The step along [01-1] (that of faces tilted towards (111)) on the (211) surface of W (space group Im-3m) (unreconstructed, one layer high) was studied in RPBE on rescaled PBEsol geometries (remark: the same calculation in r2SCAN+rVV10 missed its lab check; not converged with the slab's thickness or the k-mesh; depends on the convention for the terraces' area, here their perpendicular projection), where its ratio of this step's formation energy per unit length to that of the step along [-111] equals 1.29 and its formation energy per unit step length extrapolated to the non-interacting step limit from terrace widths between 6.4 and 14.6 Å equals 89.3 meV/Å.